Simulation summary

With r2SCAN+rVV10, we obtain for Si(110), each top Si atom capped by one H, after adsorption of 1.6 HF nm⁻² (lateral cell area of 1.25 nm²) (remark: a rebuilt layer, which a real surface needn't reach; from a provisional projection) an average H–Si ICOHP of added H bonded to 1 Si of -6.18 eV and a mean ICOBI per H–Si bond, added H with 1 Si neighbours of 0.93.